DFT results

Task: estimate the DFT-r2SCAN result for a neutral yttrium vacancy defect (site 2 of 2) in Ca1 Si8 Y3 in P-4m2 (calculated in a cell of 48 atoms).
Answer: mean density of states in a window of roughly ±0.4 eV centred on EF 0.334 states/eV per atom

Q: What does rev-vdW-DF2 give for a neutral Sb vacancy (next to 2 Pd) in Ca2Pd3Sb4 in I4/mmm (36-atom cell)?
A: The mean density of states in a window of roughly ±0.4 eV centred on EF is 0.435 states/eV per atom.

Q: What does DFT-PBEsol give for a chlorine atom occupying an oxygen lattice site (5-fold site) in perovskite YVO3 in Pnma (1 out of 24)?
A: The mean density of states in a window of roughly ±0.4 eV centred on EF is 0.452 states/eV per atom, the DOS spin polarization near EF is 97.06 %, the net spin magnetisation per cell is 17 Bohr magnetons and the maximum site-projected spin moment is 1.625 Bohr magnetons.

Task: estimate the DFT-PBEsol result for Sc3Pd2Al4 in P-6.
Answer: mean density of states in a window of roughly ±0.4 eV centred on EF 0.444 states/eV per atom

Q: What does DFT-PBEsol give for a niobium atom occupying a titanium lattice site in N1 Ti2 Zr1 in Cmmm (1 out of 18)?
A: The mean density of states in a window of roughly ±0.4 eV centred on EF is 0.589 states/eV per atom.

Task: estimate the BEEF-vdW result for a neutral N interstitial in Mo12IrNiAl2 in Pmm2 (32-atom cell).
Answer: mean density of states in a window of roughly ±0.4 eV centred on EF 0.750 states/eV per atom

Task: estimate the HSE12s result for Co7 Ge6 Ti4 in Im-3m.
Answer: mean density of states in a window of roughly ±0.4 eV centred on EF 0.739 states/eV per atom

Q: What does DFT-PBEsol give for a gold atom occupying a platinum lattice site (14-fold site) in Mg4 Pt3 in R-3m (1 out of 12)?
A: The mean density of states in a window of roughly ±0.4 eV centred on EF is 0.324 states/eV per atom.

Q: What does r2SCAN+rVV10 give for Hf3 N3 Zr1 in R3m?
A: The mean density of states in a window of roughly ±0.4 eV centred on EF is 0.419 states/eV per atom.

Task: estimate the HSEsol result for a germanium atom occupying an arsenic lattice site in As2 Ba1 Cu6 in P4/mmm (1 out of 8).
Answer: mean density of states in a window of roughly ±0.4 eV centred on EF 0.204 states/eV per atom

Q: What does DFT-PBEsol give for Cs2ZnF5 in P4/mmm (remark: doubtful: the average over energy may be far from the value at the Fermi level itself, and can even change the other way)?
A: The mean density of states in a window of roughly ±0.4 eV centred on EF is 0.586 states/eV per atom.

Q: What does GFN1-xTB (tight binding) give for Nb1 Pt1 S3 Se1 in Pm (remark: doubtful: it relaxed to a cell whose proportions differ from the given one's by over 8%)?
A: The mean density of states in a window of roughly ±0.4 eV centred on EF is 0.644 states/eV per atom.

Q: What does DFT-r2SCAN give for a titanium atom occupying an aluminum lattice site in Al1 Co2 Si2 in P-3m1 (1 out of 6)?
A: The mean density of states in a window of roughly ±0.4 eV centred on EF is 0.313 states/eV per atom.

Task: estimate the rev-vdW-DF2 result for Hf1 Se2 Sn1 Te2 in P-3m1.
Answer: mean density of states in a window of roughly ±0.4 eV centred on EF 0.198 states/eV per atom

Task: estimate the SG4 result for Ba3 Zn11 in Immm.
Answer: mean density of states in a window of roughly ±0.4 eV centred on EF 0.481 states/eV per atom

Task: estimate the DFT-PBEsol result for Rh4 Sc1 Sn7 in Immm (two solute atoms near each other).
Answer: mean density of states in a window of roughly ±0.4 eV centred on EF 0.419 states/eV per atom and pair binding energy (negative = bound) 0.078 eV

Q: What does DFT-r2SCAN give for a neutral cerium vacancy defect in Ag1 As2 Ce1 in P4/nmm (calculated in a cell of 32 atoms)?
A: The mean density of states in a window of roughly ±0.4 eV centred on EF is 0.931 states/eV per atom, the DOS spin polarization near EF is 19.51 % and the maximum site-projected spin moment is 0.430 Bohr magnetons.

Q: What does r2SCAN+rVV10 give for a neutral nitrogen vacancy defect in Bi1 N2 Sn1 Ti4 in P-6m2 (calculated in a cell of 32 atoms)?
A: The mean density of states in a window of roughly ±0.4 eV centred on EF is 0.638 states/eV per atom.

Q: What does DFT-HSE06 give for LaIrGe in P63/mmc?
A: The mean density of states in a window of roughly ±0.4 eV centred on EF is 0.647 states/eV per atom.

Q: What does DFT-PBEsol give for a neutral titanium-on-cobalt antisite in Al3 Co2 Ti3 in P-62m (calculated in a cell of 24 atoms)?
A: The mean density of states in a window of roughly ±0.4 eV centred on EF is 0.798 states/eV per atom.

Task: estimate the HISS result for a neutral interstitial hydrogen atom in Al2 Zn13 in R-3m (calculated in a cell of 30 atoms).
Answer: mean density of states in a window of roughly ±0.4 eV centred on EF 0.206 states/eV per atom

Task: estimate the DFT-r2SCAN result for Fe1 Mo1 Ni14 in P4/mmm.
Answer: mean density of states in a window of roughly ±0.4 eV centred on EF 1.002 states/eV per atom, DOS spin polarization near EF -56.92 % and maximum site-projected spin moment 3.297 Bohr magnetons

Task: estimate the r2SCAN+SOC result for a lithium atom occupying a gold lattice site (16-fold site) in Au6 Cu7 in R-3m (1 out of 24).
Answer: mean density of states in a window of roughly ±0.4 eV centred on EF 0.298 states/eV per atom

Task: estimate the r2SCAN+SOC result for a phosphorus atom occupying a sulfur lattice site (site 1 of 3) in S5 Se3 Sn3 W1 in Cm (1 out of 10).
Answer: mean density of states in a window of roughly ±0.4 eV centred on EF 0.315 states/eV per atom

Task: estimate the HSEsol result for a neutral yttrium-on-nickel antisite (site 2 of 4) in Ag1 Ni8 Y3 in Cm (calculated in a cell of 36 atoms).
Answer: mean density of states in a window of roughly ±0.4 eV centred on EF 0.447 states/eV per atom

Q: What does DFT-PBEsol give for V2MoMn in Pmma?
A: The mean density of states in a window of roughly ±0.4 eV centred on EF is 0.624 states/eV per atom, the isotropic shear modulus μ (Hill approximation) is 103.8 GPa, the polycrystalline Young's modulus (Hill) is 273.3 GPa, the VRH Poisson's ratio is 0.317, the longitudinal wave speed cL in a polycrystal is 6.867 km s⁻¹ and the vt (polycrystal) is 3.553 km s⁻¹.

Task: estimate the DFT-HSE06 result for a silver atom occupying a nickel lattice site in Ni1 P1 V1 in P-62m (1 out of 9) (remark: doubtful: the average over energy may be far from the value at the Fermi level itself, and can even change the other way).
Answer: mean density of states in a window of roughly ±0.4 eV centred on EF 0.358 states/eV per atom

Task: estimate the DFT-PBEsol result for H5 Ni1 Sr2 in I4mm.
Answer: mean density of states in a window of roughly ±0.4 eV centred on EF 0.241 states/eV per atom

Q: What does DFT-r2SCAN give for Si1 Sr1 Zn1 in P6_3/mmc (remark: doubtful: the average over energy may be far from the value at the Fermi level itself, and can even change the other way)?
A: The mean density of states in a window of roughly ±0.4 eV centred on EF is 0.222 states/eV per atom.

Task: estimate the TASK result for a gold atom occupying a nickel lattice site in Mg2 Ni3 Sc3 in P6_3/mcm (1 out of 12).
Answer: mean density of states in a window of roughly ±0.4 eV centred on EF 0.702 states/eV per atom

Task: estimate the DFT-PBEsol result for a neutral tin-on-silver antisite in Ag1 Au2 In2 Sn1 in P-4m2 (calculated in a cell of 24 atoms) (remark: doubtful).
Answer: mean density of states in a window of roughly ±0.4 eV centred on EF 0.323 states/eV per atom

Task: estimate the r2SCAN+SOC result for Sc6 Te5 in C2/m.
Answer: mean density of states in a window of roughly ±0.4 eV centred on EF 0.900 states/eV per atom